Relaxed structures from a DFT study of OH adsorbed on Mo(321) precovered with 7.2 Cl per nm²

They can include metastable forms and reference structures, such as a clean host or a free molecule. Learned potentials proposed many of the starting structures, and made any amorphous part.

A slab (Cl8HMo66O), relaxed in rev-vdW-DF2 with the first 30 atoms held:
76
Lattice="9.9571 0 0 -1.9914 11.1768 0 0 0 25" pbc="T T F"
Mo 0 0 6
Mo 7.966 1.863 6
Mo 5.974 3.726 6
Mo 3.983 5.588 6
Mo 1.991 7.451 6
Mo 0 9.314 6
Mo 2.987 0.532 6.841
Mo 0.996 2.395 6.841
Mo 8.961 4.258 6.841
Mo 6.97 6.121 6.841
Mo 4.978 7.983 6.841
Mo 2.987 9.846 6.841
Mo 5.974 1.065 7.683
Mo 3.983 2.927 7.683
Mo 1.991 4.79 7.683
Mo 0 6.653 7.683
Mo 7.966 8.516 7.683
Mo 5.974 10.379 7.683
Mo 8.961 1.597 8.525
Mo 6.97 3.46 8.525
Mo 4.978 5.322 8.525
Mo 2.987 7.185 8.525
Mo 0.996 9.048 8.525
Mo -0.996 10.911 8.525
Mo 3.983 0.266 9.366
Mo 1.991 2.129 9.366
Mo 0 3.992 9.366
Mo 7.966 5.854 9.366
Mo 5.974 7.717 9.366
Mo 3.983 9.58 9.366
Mo 6.994 0.801 10.207
Mo 4.99 2.672 10.23
Mo 3.011 4.528 10.204
Mo 1.008 6.402 10.229
Mo -0.972 8.252 10.205
Mo 6.985 10.127 10.23
Mo 0.038 1.318 11.072
Mo 8.007 3.163 11.057
Mo 6.011 5.039 11.074
Mo 4.026 6.893 11.06
Mo 2.029 8.764 11.077
Mo 0.046 10.617 11.066
Mo 2.996 1.885 11.86
Mo 1.001 3.727 11.882
Mo -0.987 5.602 11.858
Mo 6.983 7.448 11.892
Mo 4.991 9.33 11.86
Mo 3.001 11.168 11.895
Mo 5.977 2.313 12.704
Mo 1.995 6.037 12.705
Mo 7.979 9.774 12.698
Mo 7.947 0.459 12.822
Mo 3.951 4.191 12.817
Mo -0.021 7.905 12.822
Mo 1.004 1.031 13.468
Mo 8.965 3.073 13.497
Mo 6.976 4.748 13.462
Mo 4.971 6.792 13.494
Mo 2.995 8.478 13.472
Mo 0.995 10.532 13.507
Mo 7.95 7.183 14.329
Mo 3.976 10.892 14.346
Mo 3.951 1.556 14.368
Mo 1.98 3.453 14.356
Mo -0.066 5.263 14.373
Mo 5.907 8.993 14.355
Cl 9.065 1.231 15.127
Cl 5.056 4.953 15.119
Cl 1.072 8.67 15.11
O 2.849 2.374 15.903
Cl 5.651 1.4 16.129
Cl 7.688 8.915 16.054
Cl 1.639 5.072 16.159
Cl 8.464 5.788 16.318
Cl 4.516 9.481 16.328
H 3.251 2.836 16.665

A slab (Cl8HMo66O), relaxed in rev-vdW-DF2 with the first 30 atoms held:
76
Lattice="9.9571 0 0 -1.9914 11.1768 0 0 0 25" pbc="T T F"
Mo 0 0 6
Mo 7.966 1.863 6
Mo 5.974 3.726 6
Mo 3.983 5.588 6
Mo 1.991 7.451 6
Mo 0 9.314 6
Mo 2.987 0.532 6.841
Mo 0.996 2.395 6.841
Mo 8.961 4.258 6.841
Mo 6.97 6.121 6.841
Mo 4.978 7.983 6.841
Mo 2.987 9.846 6.841
Mo 5.974 1.065 7.683
Mo 3.983 2.927 7.683
Mo 1.991 4.79 7.683
Mo 0 6.653 7.683
Mo 7.966 8.516 7.683
Mo 5.974 10.379 7.683
Mo 8.961 1.597 8.525
Mo 6.97 3.46 8.525
Mo 4.978 5.322 8.525
Mo 2.987 7.185 8.525
Mo 0.996 9.048 8.525
Mo -0.996 10.911 8.525
Mo 3.983 0.266 9.366
Mo 1.991 2.129 9.366
Mo 0 3.992 9.366
Mo 7.966 5.854 9.366
Mo 5.974 7.717 9.366
Mo 3.983 9.58 9.366
Mo 6.994 0.801 10.205
Mo 4.994 2.676 10.231
Mo 3.011 4.527 10.207
Mo 1.007 6.398 10.229
Mo -0.972 8.253 10.204
Mo 6.982 10.128 10.229
Mo 0.037 1.314 11.077
Mo 8.012 3.166 11.066
Mo 6.012 5.043 11.073
Mo 4.024 6.889 11.058
Mo 2.029 8.765 11.074
Mo 0.043 10.618 11.06
Mo 3 1.879 11.86
Mo 1.01 3.717 11.895
Mo -0.987 5.61 11.861
Mo 6.976 7.453 11.882
Mo 4.987 9.328 11.859
Mo 3.001 11.174 11.892
Mo 5.987 2.323 12.699
Mo 1.994 6.039 12.704
Mo 7.97 9.763 12.705
Mo 7.945 0.454 12.82
Mo 3.965 4.185 12.822
Mo -0.031 7.918 12.815
Mo 1.003 1.027 13.472
Mo 8.961 3.082 13.507
Mo 6.979 4.758 13.468
Mo 4.982 6.799 13.497
Mo 2.994 8.473 13.462
Mo 0.989 10.519 13.494
Mo 1.985 3.441 14.347
Mo 3.968 10.91 14.329
Mo 3.915 1.543 14.354
Mo -0.032 5.282 14.369
Mo 7.954 7.179 14.357
Mo 5.909 8.989 14.373
Cl 9.039 1.22 15.11
Cl 5.082 4.956 15.127
Cl 1.074 8.68 15.118
O 8.822 6.1 15.904
Cl 5.7 1.469 16.05
Cl 1.667 5.123 16.131
Cl 7.619 8.802 16.156
Cl 2.526 2.03 16.328
Cl 4.487 9.519 16.32
H -0.732 6.565 16.663

A slab (Cl8HMo66O), relaxed in rev-vdW-DF2 with the first 30 atoms held:
76
Lattice="9.9571 0 0 -1.9914 11.1768 0 0 0 25" pbc="T T F"
Mo 0 0 6
Mo 7.966 1.863 6
Mo 5.974 3.726 6
Mo 3.983 5.588 6
Mo 1.991 7.451 6
Mo 0 9.314 6
Mo 2.987 0.532 6.841
Mo 0.996 2.395 6.841
Mo 8.961 4.258 6.841
Mo 6.97 6.121 6.841
Mo 4.978 7.983 6.841
Mo 2.987 9.846 6.841
Mo 5.974 1.065 7.683
Mo 3.983 2.927 7.683
Mo 1.991 4.79 7.683
Mo 0 6.653 7.683
Mo 7.966 8.516 7.683
Mo 5.974 10.379 7.683
Mo 8.961 1.597 8.525
Mo 6.97 3.46 8.525
Mo 4.978 5.322 8.525
Mo 2.987 7.185 8.525
Mo 0.996 9.048 8.525
Mo -0.996 10.911 8.525
Mo 3.983 0.266 9.366
Mo 1.991 2.129 9.366
Mo 0 3.992 9.366
Mo 7.966 5.854 9.366
Mo 5.974 7.717 9.366
Mo 3.983 9.58 9.366
Mo 6.982 0.813 10.231
Mo 4.996 2.659 10.201
Mo 3.005 4.536 10.217
Mo 1.02 6.395 10.206
Mo -0.985 8.256 10.23
Mo 6.994 10.12 10.204
Mo 0.034 1.302 11.09
Mo 7.99 3.179 11.057
Mo 6.024 5.031 11.06
Mo 4.025 6.915 11.066
Mo 2.034 8.758 11.054
Mo 0.029 10.636 11.086
Mo 1.016 3.72 11.822
Mo 4.99 0.019 11.857
Mo 2.992 1.859 11.906
Mo -0.972 5.56 11.902
Mo 6.987 7.48 11.863
Mo 4.987 9.316 11.88
Mo 7.961 0.443 12.713
Mo 4.005 4.219 12.683
Mo 0.011 7.891 12.713
Mo 5.952 2.327 12.815
Mo 2.009 6.056 12.783
Mo 7.939 9.765 12.825
Mo 8.945 2.899 13.535
Mo 6.963 4.963 13.497
Mo 4.991 6.638 13.473
Mo 3.002 8.666 13.506
Mo 1.023 10.35 13.453
Mo 0.983 1.142 13.564
Mo 3.99 1.612 14.331
Mo 1.933 3.461 14.262
Mo 0.04 5.258 14.264
Mo 7.957 7.13 14.396
Mo 5.984 9.027 14.369
Mo 3.914 10.856 14.383
Cl 6.934 3.131 15.1
Cl 3.101 6.835 15.145
Cl -0.848 10.376 15.126
Cl 0.189 2.308 15.76
O 6.883 7.992 15.925
Cl 3.543 3.355 16.091
Cl 5.627 10.652 16.162
Cl 4.515 0.264 16.339
Cl -0.505 6.437 16.289
H 7.273 8.467 16.683

A slab (Cl8HMo66O), relaxed in rev-vdW-DF2 with the first 30 atoms held:
76
Lattice="9.9571 0 0 -1.9914 11.1768 0 0 0 25" pbc="T T F"
Mo 0 0 6
Mo 7.966 1.863 6
Mo 5.974 3.726 6
Mo 3.983 5.588 6
Mo 1.991 7.451 6
Mo 0 9.314 6
Mo 2.987 0.532 6.841
Mo 0.996 2.395 6.841
Mo 8.961 4.258 6.841
Mo 6.97 6.121 6.841
Mo 4.978 7.983 6.841
Mo 2.987 9.846 6.841
Mo 5.974 1.065 7.683
Mo 3.983 2.927 7.683
Mo 1.991 4.79 7.683
Mo 0 6.653 7.683
Mo 7.966 8.516 7.683
Mo 5.974 10.379 7.683
Mo 8.961 1.597 8.525
Mo 6.97 3.46 8.525
Mo 4.978 5.322 8.525
Mo 2.987 7.185 8.525
Mo 0.996 9.048 8.525
Mo -0.996 10.911 8.525
Mo 3.983 0.266 9.366
Mo 1.991 2.129 9.366
Mo 0 3.992 9.366
Mo 7.966 5.854 9.366
Mo 5.974 7.717 9.366
Mo 3.983 9.58 9.366
Mo 6.983 0.804 10.227
Mo 4.996 2.673 10.209
Mo 3.006 4.542 10.227
Mo 1.02 6.387 10.199
Mo -0.977 8.26 10.222
Mo 6.99 10.114 10.201
Mo 0.048 1.298 11.053
Mo 8.009 3.175 11.066
Mo 6.005 5.032 11.08
Mo 4.011 6.89 11.074
Mo 2.042 8.755 11.072
Mo 0.044 10.625 11.067
Mo 6.987 7.456 11.83
Mo 4.999 0.021 11.86
Mo 3.003 1.862 11.876
Mo 1.03 3.739 11.873
Mo -0.98 5.584 11.883
Mo 4.989 9.289 11.928
Mo 7.981 0.44 12.703
Mo 0.013 7.912 12.694
Mo 6.008 2.299 12.796
Mo 4.039 4.16 12.777
Mo 1.956 6.065 12.818
Mo 7.962 9.768 12.801
Mo 0.998 1.19 13.501
Mo 8.973 2.868 13.457
Mo 7.01 4.898 13.466
Mo 2.971 8.681 13.521
Mo 1.008 10.332 13.479
Mo 5.016 6.637 13.578
Mo 4.001 1.559 14.295
Mo 1.851 3.416 14.3
Mo 7.899 7.137 14.303
Mo 5.989 9.012 14.301
Mo -0.012 5.309 14.364
Mo 3.906 10.886 14.412
O 3.063 6.856 14.569
Cl 7.123 3.065 15.122
Cl -0.905 10.523 15.121
Cl 3.988 3.836 15.456
H 2.877 6.653 15.507
Cl 5.949 7.121 16.01
Cl -0.446 7.029 16.128
Cl 5.659 10.551 16.147
Cl 4.637 0.521 16.408
Cl 0.763 4.05 16.386
